Simulation summary

Crystal & Space group & Case & Method & Work function [eV] \\
\hline
GdB$_{2}$ & - & (11-20) thin film, about 8 Å thick & hybrid DFT (HSE06) & 2.8 \\
CuGeSiP$_{3}$ & - & (010) thin film, about 8 Å thick (on the ordered crystal's own axes) & DFT (LDA) & 5.3 \\
(10-10) Sn$_{2}$Ga$_{3}$RhY$_{3}$ surface & P-62m & 18.6 Å film & optB86b-vdW & 3.6 \\
Nb$_{3}$Se$_{2}$ & - & Vac$_{Nb}^{0}$ (10-fold site) in a sheet, 45-atom cell & hybrid DFT (HSE06) & 4.1 \\
MoNi5 & Cmmm & (100) surface, 5.3 Å film & hybrid DFT (HSE06) & 4.7 \\
Mg5Zn & P4/mmm & (110) surface, 4.5 Å film & hybrid DFT (HSE06) & 3.6 \\
UCu2Ge2 & I4/mmm & (100) surface, 4.0 Å film & HSE12 & 4.5 \\
YTi6Sn4 & R-3m & (10-11) surface, 9.6 Å film & DFT-PBEsol & 3.9 \\
(010) AlTi surface & Pmma & 13.5 Å film & DFT (r2SCAN) & 4.0 \\
(100) Au$_{5}$Ta surface & C2/m & 17.9 Å film & r²SCAN+SOC & 4.5 \\
CaLaPd4Ga2 & P-6m2 & (11-20) surface, 10.9 Å film & DFT (r2SCAN) & 3.6 \\
(001) RhLaGe$_{2}$ surface & Cmcm & 4.3 Å film & hybrid DFT (HSE06) & 4.0 \\
AgCuNiSn & P21/m & (010) surface, 4.3 Å film & DFT (LDA) & 4.5 \\
(11-20) Sc$_{2}$SbSe surface & P-6m2 & 3.9 Å film & hybrid DFT (HSE06) & 4.2 \\
(100) NiTiBaAs$_{2}$ surface & I-4m2 & 10.0 Å film & r²SCAN+rVV10 & 3.8 \\
SnZr$_{2}$ & - & (100) thin film, about 8 Å thick, with Pb for the outermost Sn & hybrid DFT (HSE06) & 3.9 \\